rhombohedral InAl4N2P3 (R3m, no. 160) (+3% biaxial strain in the (10-10) plane, other dimensions held) was studied in SevenNet-l3i5 (machine-learned potential), where its lowest ω_opt(Γ) (< 0 if imaginary) equals -111.7 cm⁻¹.

monoclinic AgHg2TlSe2S2 (Cm, no. 8) was studied in PBEsol, where its lowest ω_opt(Γ) (< 0 if imaginary) equals 18.33 cm⁻¹.

Within r2SCAN, SrHfO3 (Cmcm) (+2% biaxial strain in the (001) plane, other dimensions held) is found to have a lowest ω_opt(Γ) (< 0 if imaginary) of -71.30 cm⁻¹, a direction-averaged optical dielectric constant of 4.073 and a directionally averaged long-wavelength refractive index of 2.018.

Within MACE-MPA-0 (machine-learned potential), tetragonal yttrium aluminum oxide (Y4Al2O) (I4/mmm, no. 139) is found to have a lowest ω_opt(Γ) (< 0 if imaginary) of 78.39 cm⁻¹.